{"formula": "mercury–sulfur complex in GaN", "xc": "HSE06 with charge correction, and PBE+U band edges corrected to HSE06", "optical emission energy E_em [eV]": 2.42}